Calculated properties

DFT (LDA) predicts that Hf2SiN4 in Pm (on the lattice of Ge2SiN4) has a ⟨dNN⟩ of 1.815 angstrom and an average nearest-neighbor distance at the 4-coordinate Hf site of 1.976 angstrom.